Relaxed structures from a DFT study of P on C's site at the Si core of the Frank partial of vacancy type in SiC (P63mc)

They can include metastable forms and reference structures, such as a clean host or a free molecule. Learned potentials proposed many of the starting structures, and made any amorphous part.

The defect in the dipole's cell (C359PSi360, charge +1), relaxed in r2SCAN:
720
Lattice="15.9459 -19.0004 0.0069 16.0182 19.0004 0.1043 0 0 12.3107" pbc="T T T"
Si 19.463 -8.442 0.046
C 19.471 -6.551 0.069
C 14.192 -6.488 0.05
Si 15.975 -5.931 0.069
Si 21.22 -5.878 0.064
C 16.024 -4.06 0.106
C 21.21 -4.003 0.075
C 10.708 -3.706 0.068
Si 17.782 -3.438 0.111
Si 12.545 -3.336 0.104
Si 21.336 -0.887 0.149
C 8.99 2.862 0.12
Si 21.247 3.998 0.146
C 10.691 5.601 0.117
Si 7.117 5.738 0.067
C 16.012 5.931 0.124
C 21.276 5.856 0.106
Si 12.462 6.368 0.12
Si 17.771 6.575 0.115
C 7.125 7.649 0.064
C 12.474 8.246 0.098
C 17.769 8.466 0.091
Si 10.668 8.665 0.087
Si 15.993 9.079 0.091
C 10.674 10.547 0.064
C 17.871 -1.565 0.151
C 12.691 -1.511 0.188
Si 10.98 -0.871 0.236
Si 16.128 -0.934 0.162
C 16.125 0.93 0.194
Si 14.388 1.55 0.208
Si 19.53 1.562 0.223
C 14.295 3.409 0.163
C 19.491 3.428 0.157
Si 10.735 3.741 0.155
Si 16.032 4.058 0.154
C 11.044 0.918 0.295
C 21.268 0.932 0.304
Si 9.224 1.022 0.399
Si 6.357 0.23 1.222
C 4.495 -0.356 1.343
C 25.25 0.468 1.344
C 7.998 -3.315 1.406
C 2.632 -2.9 1.443
Si 4.461 -2.304 1.417
Si 0.797 0.327 1.423
C 16.785 -16.751 1.467
C 18.617 -14.202 1.519
C 13.232 -14.037 1.499
Si 15.032 -13.488 1.512
Si 20.405 -13.524 1.547
C 15.04 -11.57 1.542
C 9.73 -11.095 1.518
Si 13.284 -10.821 1.536
C 7.944 -8.383 1.5
Si 11.511 -8.145 1.538
C 6.165 -5.671 1.475
Si 7.97 -5.221 1.461
Si 24.21 -1.088 1.539
C 30.9 -0.302 1.535
Si 27.192 0.537 1.477
C 6.35 2.284 1.479
Si 2.667 2.877 1.468
C 20.398 -11.594 1.574
Si 18.604 -11.001 1.562
C 18.594 -9.099 1.581
C 13.263 -8.93 1.555
C 23.922 -8.743 1.601
Si 16.824 -8.459 1.577
Si 22.088 -8.353 1.596
C 16.84 -6.569 1.604
C 22.07 -6.487 1.611
C 11.517 -6.264 1.556
Si 23.858 -6.013 1.601
Si 18.602 -5.94 1.615
Si 13.335 -5.831 1.592
C 18.641 -4.064 1.644
C 13.394 -3.983 1.639
P 23.889 -3.92 1.598
Si 20.382 -3.396 1.643
Si 9.816 -3.01 1.61
C 29.124 -2.924 1.566
Si 25.729 -2.817 1.592
C 27.366 2.521 1.561
Si 29.19 3.029 1.574
Si 8.039 3.303 1.632
Si 23.878 3.809 1.576
C 8.03 5.214 1.618
C 23.933 5.652 1.588
Si 25.755 6.008 1.6
Si 9.777 6.089 1.647
Si 20.415 6.514 1.643
C 9.797 7.976 1.629
Si 7.982 8.362 1.606
C 15.125 8.423 1.635
C 20.418 8.395 1.621
Si 23.994 8.728 1.608
Si 13.333 8.937 1.632
Si 18.656 9.08 1.625
C 13.32 10.842 1.608
C 18.642 10.979 1.606
Si 11.513 11.29 1.602
Si 22.202 11.419 1.601
Si 16.86 11.635 1.603
C 11.494 13.217 1.589
C 16.843 13.558 1.582
Si 13.227 14.093 1.58
Si 18.642 14.176 1.575
Si 14.989 16.76 1.553
Si 15.175 -3.418 1.651
C 15.276 -1.554 1.699
C 20.491 -1.537 1.685
Si 13.548 -0.915 1.725
Si 18.722 -0.932 1.695
Si 16.954 1.565 1.733
C 11.681 3.319 1.706
C 16.895 3.44 1.697
C 22.093 3.366 1.69
Si 13.412 3.987 1.697
Si 18.639 4.063 1.691
C 13.375 5.838 1.664
C 18.641 5.936 1.658
Si 15.127 6.536 1.659
C 9.95 -1.179 1.804
C 13.569 0.926 1.758
C 18.693 0.931 1.752
Si 11.829 1.505 1.809
Si 22.159 1.526 1.883
C 8.765 -0.069 2.047
C 7.283 -0.558 2.611
Si 24.479 1.286 2.836
Si 7.182 -2.509 2.9
Si 3.57 0.306 2.916
C 14.044 -16.689 3.003
Si 15.877 -16.096 3.012
C 15.913 -14.172 3.046
Si 12.382 -13.295 3.043
Si 8.846 -7.845 3.039
C 8.831 -5.947 3.018
Si 5.314 -4.945 3.006
C 5.348 -3.001 2.966
C 1.723 -0.323 2.952
C 28.07 -0.265 3.042
C 3.588 2.237 2.998
Si 5.406 2.905 3.026
Si 17.713 -13.558 3.062
C 17.715 -11.638 3.093
C 12.382 -11.383 3.07
Si 15.94 -10.971 3.087
Si 21.259 -10.901 3.126
Si 10.636 -10.565 3.06
C 15.932 -9.075 3.109
C 21.243 -9.014 3.137
C 10.598 -8.675 3.07
Si 14.174 -8.366 3.101
Si 19.463 -8.443 3.129
C 14.192 -6.488 3.128
Si 15.975 -5.931 3.147
Si 10.659 -5.57 3.095
Si 26.532 -5.268 3.137
C 10.708 -3.706 3.145
Si 28.211 -2.315 3.123
C 23.143 -1.383 3.135
Si 29.973 0.363 3.072
C 24.698 3.099 3.094
Si 26.545 3.33 3.111
C 5.383 4.868 3.08
C 26.601 5.249 3.135
Si 7.117 5.738 3.144
Si 23.074 6.336 3.139
C 7.125 7.649 3.143
C 23.077 8.208 3.145
C 10.674 10.547 3.144
C 21.304 10.85 3.143
C 15.975 10.983 3.147
Si 14.178 11.552 3.143
Si 19.539 11.589 3.141
C 14.15 13.496 3.122
C 19.53 13.509 3.119
Si 15.935 14.19 3.117
C 15.912 16.12 3.096
Si 17.736 16.753 3.083
Si 24.814 -8.086 3.172
C 19.471 -6.551 3.153
C 24.812 -6.214 3.168
Si 21.219 -5.878 3.165
C 16.024 -4.06 3.183
C 21.207 -4.004 3.196
Si 17.783 -3.437 3.19
Si 12.545 -3.336 3.182
C 26.551 -3.316 3.164
C 17.871 -1.564 3.229
Si 16.128 -0.934 3.24
Si 21.335 -0.886 3.234
C 8.99 2.863 3.197
C 14.295 3.409 3.242
C 19.49 3.429 3.234
Si 10.735 3.741 3.232
Si 21.247 3.997 3.225
Si 16.032 4.058 3.232
C 10.691 5.601 3.194
C 16.012 5.931 3.202
C 21.276 5.856 3.184
Si 12.462 6.368 3.198
Si 17.771 6.575 3.194
C 12.474 8.246 3.175
C 17.769 8.466 3.169
Si 10.667 8.665 3.166
Si 21.322 8.961 3.156
Si 15.993 9.079 3.169
Si 22.879 -3.239 3.335
C 12.691 -1.511 3.265
Si 10.98 -0.871 3.314
C 16.125 0.93 3.273
Si 14.388 1.55 3.287
Si 19.529 1.563 3.301
C 11.044 0.918 3.373
C 21.265 0.933 3.382
Si 9.224 1.023 3.477
Si 6.357 0.23 4.3
C 4.495 -0.356 4.421
C 25.268 0.469 4.425
C 16.785 -16.752 4.545
Si 7.97 -5.221 4.539
C 7.998 -3.315 4.483
C 2.632 -2.9 4.521
Si 4.461 -2.304 4.494
Si 0.796 0.326 4.501
Si 2.666 2.877 4.546
C 18.617 -14.202 4.597
C 13.233 -14.036 4.577
Si 15.032 -13.487 4.59
Si 20.405 -13.525 4.627
C 15.04 -11.57 4.62
C 9.73 -11.095 4.595
Si 18.604 -11.001 4.64
Si 13.284 -10.821 4.613
C 13.263 -8.93 4.632
C 7.944 -8.383 4.578
Si 11.511 -8.145 4.616
C 11.517 -6.264 4.634
C 6.165 -5.671 4.553
Si 24.232 -1.079 4.635
C 30.9 -0.303 4.614
Si 27.197 0.539 4.559
C 6.35 2.284 4.556
C 27.368 2.524 4.639
Si 14.992 16.759 4.637
C 20.398 -11.595 4.655
C 18.593 -9.1 4.661
C 23.92 -8.765 4.689
Si 16.823 -8.46 4.656
Si 22.114 -8.319 4.677
C 16.836 -6.57 4.683
C 22.114 -6.444 4.691
Si 18.597 -5.941 4.697
Si 13.335 -5.832 4.669
Si 23.859 -5.725 4.69
C 18.622 -4.067 4.73
C 13.394 -3.983 4.716
C 23.852 -3.896 4.726
Si 15.175 -3.418 4.729
Si 20.355 -3.404 4.743
Si 9.816 -3.01 4.687
Si 25.505 -2.959 4.683
C 29.137 -2.93 4.657
Si 29.191 3.03 4.652
Si 8.039 3.303 4.71
Si 23.877 3.808 4.655
C 8.029 5.215 4.696
C 23.933 5.652 4.665
C 13.374 5.839 4.742
C 18.641 5.935 4.736
Si 25.754 6.008 4.678
Si 9.779 6.09 4.725
Si 15.127 6.536 4.737
Si 20.415 6.513 4.721
C 9.798 7.975 4.707
Si 7.98 8.357 4.688
C 15.125 8.423 4.713
C 20.418 8.395 4.699
Si 23.994 8.729 4.685
Si 13.332 8.938 4.71
Si 18.656 9.08 4.703
C 13.322 10.84 4.686
C 18.643 10.978 4.684
Si 11.516 11.293 4.682
Si 22.202 11.419 4.679
Si 16.861 11.635 4.681
C 11.498 13.215 4.667
C 16.844 13.557 4.66
Si 13.228 14.089 4.661
Si 18.642 14.176 4.653
C 15.276 -1.554 4.777
C 20.485 -1.543 4.765
Si 13.548 -0.915 4.803
Si 18.721 -0.932 4.775
C 13.569 0.926 4.836
C 18.694 0.931 4.831
Si 16.955 1.565 4.812
C 11.681 3.32 4.784
C 16.896 3.44 4.775
C 22.093 3.364 4.768
Si 13.411 3.988 4.776
Si 18.64 4.061 4.77
C 9.95 -1.179 4.882
Si 11.828 1.505 4.887
Si 22.165 1.522 4.959
C 8.765 -0.069 5.124
C 7.283 -0.558 5.689
Si 24.484 1.286 5.911
C 5.348 -3.001 6.044
Si 7.182 -2.509 5.977
C 1.723 -0.323 6.03
Si 3.57 0.306 5.993
C 14.042 -16.69 6.081
Si 15.876 -16.097 6.09
C 15.913 -14.173 6.124
Si 17.712 -13.558 6.139
Si 12.382 -13.295 6.121
C 12.382 -11.382 6.148
Si 10.636 -10.566 6.137
C 10.598 -8.675 6.148
Si 8.845 -7.845 6.117
C 8.831 -5.947 6.096
Si 5.314 -4.945 6.084
C 28.065 -0.267 6.118
Si 29.969 0.359 6.15
C 3.588 2.237 6.076
Si 5.406 2.904 6.104
C 17.714 -11.639 6.171
Si 15.939 -10.971 6.165
Si 21.261 -10.893 6.201
C 15.931 -9.075 6.187
C 21.248 -9.001 6.209
Si 14.173 -8.366 6.179
Si 19.468 -8.439 6.205
Si 24.8 -8.051 6.224
C 14.19 -6.489 6.206
C 19.476 -6.549 6.229
C 24.801 -6.177 6.219
Si 15.973 -5.931 6.225
Si 21.227 -5.871 6.235
Si 10.658 -5.57 6.172
Si 26.524 -5.27 6.214
C 10.707 -3.706 6.223
Si 22.986 -3.317 6.246
C 26.5 -3.335 6.208
Si 28.171 -2.328 6.181
C 23.152 -1.422 6.195
C 24.698 3.1 6.172
Si 26.546 3.331 6.188
C 5.383 4.867 6.158
C 26.601 5.25 6.212
Si 7.117 5.738 6.223
Si 23.074 6.336 6.216
C 7.124 7.646 6.222
C 23.077 8.209 6.223
C 17.769 8.466 6.246
Si 10.661 8.674 6.243
Si 21.322 8.961 6.233
Si 15.994 9.079 6.247
C 10.664 10.559 6.221
C 21.304 10.85 6.22
C 15.976 10.982 6.225
Si 14.179 11.551 6.221
Si 19.54 11.589 6.218
C 14.151 13.494 6.201
C 19.53 13.509 6.196
Si 15.936 14.189 6.196
C 15.915 16.119 6.176
Si 17.737 16.752 6.163
C 16.019 -4.06 6.264
C 21.245 -4.001 6.255
Si 17.775 -3.437 6.272
Si 12.544 -3.336 6.259
C 17.869 -1.564 6.308
C 12.691 -1.511 6.343
Si 16.127 -0.933 6.318
Si 21.354 -0.909 6.311
C 8.99 2.862 6.275
C 14.295 3.409 6.319
C 19.493 3.425 6.312
Si 10.735 3.742 6.31
Si 21.248 3.996 6.303
Si 16.032 4.058 6.31
C 10.69 5.601 6.273
C 16.012 5.931 6.28
C 21.276 5.855 6.262
Si 12.459 6.371 6.275
Si 17.771 6.574 6.272
C 12.469 8.251 6.253
Si 10.98 -0.871 6.392
C 16.125 0.931 6.351
Si 14.388 1.55 6.365
Si 19.538 1.556 6.379
C 11.044 0.918 6.451
C 21.277 0.919 6.459
Si 9.224 1.023 6.554
Si 6.358 0.23 7.377
C 4.495 -0.356 7.499
C 25.261 0.464 7.499
C 16.784 -16.753 7.623
C 6.165 -5.671 7.631
Si 7.97 -5.221 7.617
C 7.998 -3.315 7.561
C 2.635 -2.9 7.598
Si 4.462 -2.304 7.572
Si 0.795 0.325 7.578
Si 27.192 0.536 7.633
C 6.351 2.283 7.634
Si 2.666 2.877 7.623
C 18.617 -14.202 7.674
C 13.232 -14.037 7.655
Si 15.031 -13.488 7.667
Si 20.405 -13.523 7.703
C 15.04 -11.57 7.697
C 20.398 -11.592 7.729
C 9.73 -11.095 7.673
Si 18.604 -11 7.717
Si 13.284 -10.821 7.691
C 18.594 -9.099 7.736
C 13.262 -8.93 7.71
Si 16.824 -8.459 7.732
C 7.944 -8.383 7.656
Si 11.511 -8.145 7.693
C 11.515 -6.264 7.712
Si 13.333 -5.832 7.747
Si 25.502 -2.973 7.748
C 29.117 -2.932 7.721
Si 24.231 -1.097 7.695
C 30.897 -0.305 7.691
C 27.366 2.523 7.716
Si 29.19 3.029 7.729
Si 23.877 3.809 7.732
C 23.932 5.652 7.743
C 11.498 13.213 7.745
C 16.845 13.556 7.737
Si 13.223 14.088 7.736
Si 18.643 14.175 7.73
Si 14.982 16.757 7.709
C 23.922 -8.753 7.756
Si 22.115 -8.313 7.752
C 16.838 -6.569 7.76
C 22.116 -6.441 7.766
Si 18.601 -5.939 7.77
Si 23.865 -5.72 7.757
C 18.636 -4.065 7.799
C 13.39 -3.983 7.794
C 23.851 -3.898 7.754
Si 15.17 -3.418 7.806
Si 20.382 -3.404 7.799
Si 9.816 -3.01 7.765
C 20.486 -1.544 7.84
Si 8.04 3.303 7.788
C 22.092 3.363 7.845
Si 18.641 4.059 7.847
C 8.03 5.213 7.774
C 13.373 5.84 7.819
C 18.642 5.934 7.814
Si 25.754 6.009 7.756
Si 9.777 6.091 7.803
Si 15.126 6.536 7.814
Si 20.415 6.513 7.798
C 9.796 7.977 7.784
Si 7.981 8.365 7.761
C 15.124 8.423 7.79
C 20.418 8.394 7.776
Si 23.994 8.729 7.763
Si 13.331 8.939 7.787
Si 18.657 9.08 7.78
C 13.321 10.84 7.763
C 18.643 10.978 7.761
Si 11.514 11.295 7.757
Si 22.202 11.419 7.757
Si 16.861 11.634 7.759
C 15.274 -1.554 7.854
Si 13.547 -0.915 7.88
Si 18.725 -0.934 7.85
C 13.568 0.926 7.913
C 18.696 0.929 7.908
Si 16.957 1.564 7.888
C 11.681 3.32 7.861
C 16.897 3.44 7.852
Si 13.411 3.988 7.853
C 9.95 -1.179 7.96
Si 11.828 1.505 7.964
Si 22.167 1.52 8.037
C 8.765 -0.069 8.202
C 7.283 -0.558 8.766
Si 24.481 1.287 8.981
C 5.348 -3.001 9.122
Si 7.182 -2.509 9.055
C 1.723 -0.324 9.107
Si 3.57 0.306 9.071
C 14.042 -16.69 9.158
Si 15.876 -16.097 9.167
C 15.913 -14.173 9.201
Si 17.712 -13.558 9.217
Si 12.382 -13.294 9.198
C 17.714 -11.639 9.248
C 12.382 -11.382 9.226
Si 15.939 -10.971 9.242
Si 10.636 -10.565 9.215
C 10.598 -8.675 9.226
Si 8.845 -7.845 9.195
C 8.831 -5.947 9.174
Si 5.315 -4.945 9.162
C 28.063 -0.267 9.193
Si 29.968 0.359 9.226
C 3.588 2.237 9.153
Si 5.406 2.904 9.181
C 24.698 3.1 9.248
C 5.383 4.867 9.234
C 15.914 16.118 9.247
Si 17.737 16.752 9.237
Si 21.261 -10.893 9.276
C 15.931 -9.075 9.263
C 21.248 -9.001 9.284
Si 14.173 -8.366 9.256
Si 19.468 -8.439 9.281
Si 24.8 -8.051 9.291
C 14.19 -6.489 9.283
C 19.476 -6.549 9.305
C 24.801 -6.177 9.292
Si 15.973 -5.931 9.301
Si 21.228 -5.871 9.305
Si 10.658 -5.57 9.25
Si 26.524 -5.27 9.289
C 16.019 -4.06 9.337
C 21.246 -4.001 9.326
C 10.707 -3.706 9.301
Si 17.775 -3.437 9.339
Si 12.544 -3.336 9.338
Si 22.986 -3.316 9.261
C 26.5 -3.336 9.281
Si 28.171 -2.328 9.251
C 23.153 -1.421 9.261
Si 26.546 3.331 9.265
C 26.601 5.251 9.29
C 10.69 5.601 9.349
Si 7.116 5.738 9.298
C 21.276 5.855 9.339
Si 23.074 6.336 9.294
Si 17.771 6.574 9.348
C 7.124 7.646 9.296
C 23.077 8.209 9.3
C 12.469 8.251 9.33
C 17.77 8.466 9.324
Si 10.661 8.674 9.32
Si 21.322 8.961 9.311
Si 15.994 9.079 9.324
C 10.664 10.559 9.298
C 21.304 10.85 9.298
C 15.976 10.982 9.302
Si 14.179 11.551 9.297
Si 19.54 11.589 9.296
C 14.151 13.494 9.277
C 19.53 13.509 9.274
Si 15.935 14.189 9.272
C 17.869 -1.564 9.383
C 12.691 -1.511 9.421
Si 16.127 -0.933 9.395
Si 21.354 -0.909 9.382
C 16.125 0.931 9.427
Si 14.388 1.55 9.442
C 8.99 2.862 9.353
C 14.295 3.409 9.396
C 19.493 3.425 9.39
Si 10.735 3.742 9.388
Si 21.248 3.997 9.379
Si 16.032 4.058 9.387
C 16.012 5.931 9.357
Si 12.459 6.371 9.353
Si 10.98 -0.871 9.47
C 11.044 0.918 9.528
C 21.277 0.918 9.538
Si 19.538 1.556 9.456
Si 9.224 1.023 9.632
Si 6.357 0.23 10.455
C 7.998 -3.315 10.639
Si 4.461 -2.304 10.649
C 4.495 -0.356 10.576
C 25.263 0.472 10.574
C 16.785 -16.752 10.7
C 13.233 -14.036 10.732
Si 15.032 -13.487 10.745
C 7.944 -8.383 10.734
C 6.165 -5.671 10.709
Si 7.97 -5.221 10.694
C 2.632 -2.9 10.675
Si 0.796 0.326 10.655
Si 27.194 0.54 10.708
C 6.35 2.284 10.712
Si 2.666 2.877 10.701
C 18.617 -14.202 10.752
Si 20.405 -13.525 10.779
C 15.04 -11.57 10.775
C 20.398 -11.595 10.804
C 9.73 -11.095 10.751
Si 18.604 -11.001 10.793
Si 13.284 -10.821 10.769
C 18.593 -9.1 10.812
C 13.263 -8.93 10.788
C 23.92 -8.765 10.823
Si 16.823 -8.46 10.809
Si 22.114 -8.319 10.826
Si 11.511 -8.145 10.771
C 16.836 -6.57 10.836
C 22.114 -6.444 10.842
C 11.517 -6.264 10.789
Si 18.597 -5.942 10.844
Si 13.335 -5.832 10.825
Si 23.859 -5.724 10.823
C 23.853 -3.895 10.782
Si 9.816 -3.01 10.843
Si 25.506 -2.96 10.813
C 29.136 -2.93 10.786
Si 24.235 -1.08 10.754
C 30.899 -0.303 10.767
C 27.367 2.524 10.794
Si 29.191 3.03 10.806
Si 23.877 3.809 10.808
C 23.933 5.652 10.82
Si 25.754 6.009 10.833
Si 7.98 8.356 10.834
Si 23.994 8.729 10.841
C 13.322 10.841 10.84
C 18.642 10.978 10.839
Si 11.516 11.293 10.832
Si 22.202 11.419 10.835
Si 16.861 11.635 10.836
C 11.498 13.215 10.822
C 16.844 13.557 10.815
Si 13.228 14.09 10.811
Si 18.642 14.176 10.808
Si 14.992 16.759 10.78
C 18.621 -4.068 10.869
C 13.394 -3.983 10.872
Si 15.175 -3.418 10.883
Si 20.354 -3.406 10.856
C 15.276 -1.554 10.932
C 20.485 -1.544 10.915
Si 18.721 -0.932 10.926
Si 8.039 3.303 10.865
C 11.681 3.32 10.939
C 16.896 3.44 10.929
C 22.092 3.366 10.922
Si 13.411 3.988 10.93
Si 18.64 4.061 10.923
C 8.029 5.215 10.851
C 13.374 5.839 10.896
C 18.641 5.935 10.891
Si 9.778 6.09 10.88
Si 15.127 6.536 10.891
Si 20.415 6.514 10.876
C 9.797 7.975 10.862
C 15.125 8.423 10.867
C 20.418 8.395 10.854
Si 13.332 8.938 10.864
Si 18.656 9.08 10.858
C 9.95 -1.179 11.037
Si 13.548 -0.915 10.958
C 13.569 0.926 10.99
C 18.695 0.93 10.984
Si 11.828 1.505 11.042
Si 16.955 1.565 10.965
Si 22.165 1.525 11.114
C 8.765 -0.069 11.28
C 7.283 -0.558 11.844
Si 7.181 -2.509 12.133
Si 3.57 0.306 12.148
Si 24.476 1.289 12.059
C 14.043 -16.689 12.236
Si 15.877 -16.096 12.245
Si 5.314 -4.945 12.24
Si 22.879 -3.237 12.172
C 5.347 -3.001 12.199
C 1.723 -0.323 12.185
C 3.588 2.237 12.231
C 15.913 -14.172 12.279
Si 17.713 -13.558 12.294
Si 12.382 -13.294 12.276
C 17.715 -11.638 12.326
C 12.383 -11.382 12.303
Si 15.94 -10.971 12.32
Si 10.636 -10.565 12.293
C 15.932 -9.075 12.342
C 10.598 -8.675 12.303
Si 14.174 -8.366 12.334
Si 24.814 -8.086 12.343
Si 8.846 -7.845 12.273
C 24.812 -6.214 12.343
C 8.831 -5.947 12.251
Si 10.659 -5.57 12.328
C 26.55 -3.316 12.327
Si 28.209 -2.315 12.31
C 23.145 -1.381 12.32
C 28.068 -0.265 12.269
Si 29.973 0.363 12.304
Si 5.406 2.905 12.259
C 24.699 3.101 12.326
Si 26.546 3.331 12.343
C 5.383 4.868 12.312
C 15.911 16.12 12.327
Si 17.736 16.753 12.316
Si 21.259 -10.901 12.351
C 21.243 -9.013 12.355
Si 26.532 -5.268 12.366
C 26.602 5.25 12.368
Si 23.074 6.336 12.371
C 23.077 8.209 12.378
Si 21.321 8.961 12.388
C 21.304 10.85 12.376
C 15.975 10.983 12.38
Si 14.178 11.552 12.375
Si 19.539 11.589 12.374
C 14.15 13.496 12.355
C 19.53 13.509 12.352
Si 15.935 14.19 12.35
